SiH3(NMe2) adsorbed on α-cristobalite SiO2(101) with 4.9 single silanols per nm², molecular adsorbate, areal density 0.61 nm⁻² | rev-vdW-DF2//r2SCAN+rVV10 (remark: the same calculation in r2SCAN+rVV10 missed its lab check) | adsorption energy (negative if bound): -0.71 eV
a-InGaZnO4 (low density, 5.53 g/cc), 10 non-hydroxyl O atoms (those within 4 Å of the defect) at interstitial H (charge -1; as a hydroxyl; nearest metals Ga at 2.2 Å, Zn at 2.4 Å, In at 2.7 Å, Ga at 2.8 Å and Zn at 2.9 Å) | r²SCAN (remark: not checked against measurements; a learned potential made the glass; metals trap two of the electrons, and in HSE06 such forms are almost never as stable as charge +1; includes a lasting rearrangement of the glass; without the cell's charged background, about 0.2 eV higher per unit of positive charge) | mean initial-state O 1s binding-energy shift (relative to the same atoms without the defect): -0.13 eV